Calculations on Sc2GeC (space group P6_3/mmc, no. 194) with DFT (r2SCAN) yield an energy of formation of -0.8 eV/atom.

Calculations on Sr8Ga16S31 (space group P1, no. 1) with hybrid DFT (HSE06) yield a calculated band gap of 2.8 eV.

With r2SCAN+rVV10 shifted to the HSE06 gap, we obtain for C6H18B10O2 (space group P-1, no. 2) a refractive index at long wavelengths of 1.70, an electronic permittivity of 2.90, a refractive index at 589 nm of 1.72, a birefringence at long wavelengths of 0.043, a birefringence at 589 nm of 0.045 and a Abbe number of 53.

Calculations on Sc4Zr2Ga3N3 (space group C2/c) with DFT (r2SCAN) yield a nearest neighbours (Sc–N) of 2.23 Å, a nearest neighbours (Zr–N) of 2.24 Å and a nearest neighbours (Zr–Ga) of 2.92 Å.

With DFT (r2SCAN), we obtain for NaBaVO4 (space group Cmcm, no. 63) an energy of formation of -2.8 eV/atom.

With DFT (r2SCAN), we obtain for Ba2Pt4Ge3Bi (space group P-4m2, no. 115) a reflectance (450 nm) of 43 %, a reflectance (550 nm) of 60 %, a reflectance (633 nm) of 57 % and a reflectance (650 nm) of 56 %.

Calculations on NaAlCrF6 (space group Imma) with r2SCAN+U yield a net moment of 0.4 μB/atom.

Calculations on Hf4C3 (space group R-3m, no. 166) with DFT (r2SCAN) yield a mean interband ε2 from 800 to 2500 nm of 24.

With DFT (r2SCAN), we obtain for YPd4Au8 (space group I4/mmm) a mean Bader charge (Y) of 2.01 e, a mean Bader charge (Pd) of -0.03 e and a mean Bader charge (Au) of -0.24 e.

With r2SCAN+U+rVV10 shifted to the HSE06 gap, we obtain for FrVOCl4 (space group C2, no. 5) a refractive index at long wavelengths of 1.91, an electronic permittivity of 3.66, a refractive index at 589 nm of 2.02, a birefringence at long wavelengths of 0.169, a birefringence at 589 nm of 0.285 and an onset of direct absorption at 1 per μm of 2.66 eV.

With DFT (r2SCAN), we obtain for Sc6As5Se (space group C2/m, no. 12) a bulk modulus of 92 GPa.

With DFT (r2SCAN), we obtain for LaYZn2Ga2 (space group P-3m1) an absorption of a small sphere in water (400 to 700 nm) of 18 μm²/μm³ and an absorption of a small sphere in water (700 to 1350 nm) of 6.0 μm²/μm³.

With r2SCAN+rVV10, we obtain for Rb2BaPaSe4 (space group P2/m) an energy above hull of 16 meV/atom, a cohesive energy of 4.50 eV/atom, a density of 5.12 g/cm³ and a formation energy with spin-orbit coupling of -1.806 eV/atom.

Calculations on Pt2S3 (space group R-3m, no. 166) with r2SCAN+rVV10 yield a calculated band gap with spin-orbit coupling of 0.00 eV.

With r2SCAN+rVV10, we obtain for Ca2SbSe (space group C2/m, no. 12) a mean Bader basin volume (Ca) of 14.4 Å³, a mean Bader basin volume (Sb) of 47.2 Å³ and a mean Bader basin volume (Se) of 37.8 Å³.

Calculations on La3Ce2ThP6 (space group C2/m, no. 12) with hybrid DFT (HSE06) yield a calculated band gap of 0.0 eV.

Calculations on La2RhGa3 (space group Fmmm, no. 69) with DFT (r2SCAN) yield a plasma frequency of 2.82 eV, a rms Fermi velocity of 3.27 ×10⁵ m/s, a resistivity times mean free path of 23.8 ×10⁻¹⁶ Ω m², a lowest plasma frequency of 1.94 eV, a highest plasma frequency of 3.32 eV and a resistivity times mean free path along best axis of 16.8 ×10⁻¹⁶ Ω m².

Calculations on Mg3Rh2Ag3 (space group P-62m, no. 189) with DFT (r2SCAN) yield a plasma frequency of 5.12 eV, a rms Fermi velocity of 7.24 ×10⁵ m/s, a resistivity times mean free path of 14.7 ×10⁻¹⁶ Ω m², a lowest plasma frequency of 4.62 eV, a highest plasma frequency of 5.36 eV and a resistivity times mean free path along best axis of 13.7 ×10⁻¹⁶ Ω m².

Calculations on Cs3Ag4Cl9 (space group R-3m, no. 166) with r2SCAN+rVV10 yield a nearest neighbours (Ag–Cl) of 2.57 Å and a nearest neighbours (Cs–Cl) of 3.45 Å.

Calculations on La(NO3)3 (space group P21/c) with r2SCAN+rVV10 shifted to the HSE06 gap yield a refractive index at long wavelengths of 1.67, an electronic permittivity of 2.79, a refractive index at 589 nm of 1.70, a birefringence at long wavelengths of 0.115, a birefringence at 589 nm of 0.122 and a Abbe number of 38. Experimentally, La(NO3)3 (phase not stated) has a refractive index of 1.598 (at 589 nm).

Calculations on TiZnIn (space group P63/mmc) with DFT (r2SCAN) yield a log moment slope with log volume of 3.09 and a hydrostatic bulk modulus of 95.0 GPa.

With r2SCAN+U, we obtain for Ca2MnSbO6 (space group P2_1/m, no. 11) an electrons per atom (filled shells, O 2p) of 5.2 and a band centre from the valence band top (filled shells, O 2p) of -2.83 eV.

Calculations on SrPd3P (space group P4/nmm, no. 129) with DFT (r2SCAN) yield a nearest neighbours (Pd–P) of 2.29 Å and a nearest neighbours (Sr–Pd) of 3.06 Å.

With r2SCAN+U, we obtain for Ca2TiNbO6 (space group P2_1/m, no. 11) a gap slope with pressure of -26.6 meV/GPa, a calculated gap slope with log volume of 4.42 eV, a calculated least direct gap slope with log volume of 4.57 eV, a log moment slope with log volume of 0.78 and a hydrostatic bulk modulus of 166 GPa.